BaDy2NiO5 [Immm, No. 71] by r2SCAN+U → enthalpy of formation -3.16 eV atom⁻¹